DFT results

## LaAuGa₂Al₄ (space group P4/mmm, #123)
HSEsol results
elastic stiffness constant C33: 153.9 GPa
elastic stiffness constant C44: 63.68 GPa
VRH Poisson's ratio: 0.298

## Ti8Nb2C7N (space group Pm), middle pair
DFT (r2SCAN) results
shortest N–N distance: 4.286 Å

## Co₂Se₃, (0001)-oriented film, ca. 10 Å thick, outermost cobalt exchanged for manganese
DFT-PBEsol results
remark: doubtful: the cells may differ in a second way, such as a distortion that only some of them made, so their differences needn't come from the stated change
DOS within ~0.2 eV of EF: 0.578 states/eV per atom

## ordered InP₀.₆₂₅As₀.₃₇₅ (space group P3m1, #156), neutral missing indium atom (site 6 of 8), 48-site supercell, all Δμ = 0 relative to the elemental phases
DFT-PBEsol results
remark: doubtful
formation energy: 3.80 eV

## VIr₂Zn(110) (space group P4/mmm, #123), thickness t = 5.9 Å
DFT (r2SCAN) results
avg. NN distance rNN: 2.541 Å
slab thickness between the outermost nuclei: 4.503 Å
minimum nearest-neighbour distance: 2.469 Å

## ordered TiPdNiIn₀.₅Al₀.₅ (space group P4̄m2, #115), neutral missing palladium atom, supercell size: 32 atoms
DFT (r2SCAN) results
average nearest-neighbor outward relaxation at the defect site: -0.057 Å
maximum host-atom displacement: 0.147 Å

## NbAu₂ (space group P6/mmm, #191), aluminum incorporated on the niobium sublattice, 1 of 9 replaced
N12 results
DOS within ~0.4 eV of EF: 0.471 states/eV per atom

## VCo3 (space group Pm-3m), Hf substituting for V, 12.5% Hf
optB86b-vdW results
DOS within ~0.4 eV of EF: 1.085 states/eV per atom

## LaSc2Al3, (110) film, about 12 Å thick (on the ordered crystal's own axes), with Ga for the outermost Al
DFT (r2SCAN) results
DOS within ~0.2 eV of EF: 0.525 states/eV per atom

## Na₂SnBr₄ (space group Cmmm, #65)
r2SCANh results
theoretical widest band gap in the vicinity of the Fermi level: 3.461 eV
theoretical energy separation between the highest filled and lowest empty states: 3.461 eV

## TiNb₅Mo₆ (space group Immm, #71)
hybrid DFT (HSE06) results
theoretical electronic band gap: 0.00 eV

## BaSrSbCl (space group R3m, #160)
DFT (LDA) results
harmonic average of the effective mass of holes over crystal directions: 0.497 m_0

## BiSbV₂O₈ (space group Pnc2, #30)
hybrid DFT (HSE06) results
mean atomic volume: 13.4 Å³ per atom

## Ta₂Nb₂TiC₅ (space group R3m, #160), vanadium incorporated on the niobium sublattice (site 2 of 2), 1 of 8 replaced
MACE-MPA-0 (machine-learned potential) results
ΔE_sub: 0.27 eV

## SrLaAgSTe₂ (space group Cmcm, #63)
PBEsol+D3 results
remark: doubtful: it includes the strain energy of another functional's geometry
formation energy per atom: -1.42 eV per atom

## Mg₅PdAl (space group P4/mmm, #123), neutral palladium-on-aluminum antisite, supercell size: 56 atoms
HSEsol results
DOS within ~0.4 eV of EF: 0.303 states/eV per atom

## MgLaAu4Zn2 (space group R-3m)
r2SCAN-L results
remark: doubtful: it includes the strain energy of another functional's geometry
formation energy per atom: -0.51 eV per atom

## Pd₄NiIn₅ (space group P4/mmm, #123)
PET-OMat-S (machine-learned potential) results
elastic stiffness constant C44: 47.73 GPa
VRH Poisson's ratio: 0.365
longitudinal wave speed cL in a polycrystal: 3.838 km/s
transverse sound velocity vt of the polycrystalline aggregate: 1.768 km/s
Debye temperature derived from elastic moduli: 228.1 K

## GaAl₂N₃(100) (space group C2/m, #12), thickness t = 18.5 Å
r2SCAN+D3(BJ) results
surface energy γ: 1.65 J/m^2

## MgZn4Se4Te (space group Imm2), (010) surface, 4.1 Å film
DFT-PBEsol results
theoretical electronic band gap: 2.05 eV

## Sc₂CF₂ (space group P3̄m1, #164), 2D sheet, N = 2 layers
r2SCAN+rVV10 results
theoretical Eg (direct): 1.736 eV

## Y₃RhIn₂Al₃ (space group P31m, #157), iron incorporated on the aluminum sublattice, 1 of 9 replaced
DFT (r2SCAN) results
ΔE_sub: 1.68 eV

## TiNi₅Cu₂(100) (space group I4/mmm, #139), thickness t = 3.6 Å
DFT-PBEsol results
work function Φ: 4.82 eV

## ordered Mg₀.₅Cd₀.₂₅Zn₀.₂₅Se(010) (space group Cm, #8), thickness t = 10.4 Å
DFT (LDA) results
EA: 4.11 eV

## Ag2HgGeSe2Te2 (space group Fmm2), (110) surface, 9.2 Å film
r2SCAN+rVV10 results
surface energy γ: 0.40 J/m^2

## In₃Ga₃Se₄Te₂ (space group Cm, #8), 2D sheet, N = 2 layers
r2SCAN+D4 results
remark: doubtful
EA: 4.06 eV

## InAl₅ (space group P4/mmm, #123)
hybrid DFT (HSE06) results
DOS within ~0.4 eV of EF: 0.393 states/eV per atom

## spinel Ni₂GeO₄, chlorine incorporated on the oxygen sublattice, 1 of 32 replaced
DFT (LDA) results
total magnetic moment per cell: 31 μ_B
maximum local spin moment: 1.524 μ_B

## YSeF(101̄0) (space group P6₃/mmc, #194), thickness t = 10.5 Å
vdW-DF-cx results
valence band maximum below the vacuum level: 6.16 eV

## Ti₃Pt (space group Pm3̄n, #223), calcium incorporated on the titanium sublattice, 1 of 24 replaced
SOGGA results
DOS within ~0.4 eV of EF: 1.296 states/eV per atom

## MnFe9CoPt (space group P4mm), neutral Fe vacancy (site 1 of 6), 24-atom cell, from the pure elements
DFT-PBEsol results
formation energy: 1.73 eV

## Mn₂Fe₃PtNi₂ (space group Pm, #6), neutral iron-on-platinum antisite, 32-site supercell, all Δμ = 0 relative to the elemental phases
MACE-MPA-0 (machine-learned potential) results
formation energy: 0.50 eV